DFT results

alpha-quartz silicon dioxide, interstitial carbon atom (C_i), charge 0, atom: C with 1 O at 1.24 Å and 2 Si at 1.87 Å, part of the defect / r²SCAN / net Bader charge on C in the ground state: -0.33 e